Fm-3m PaN(100) on Fm-3m Cu(110), fit 4 by r²SCAN+rVV10 => work of separation 2.47 J/m², shortest distance across 2.14 Å, contact potential -1.74 eV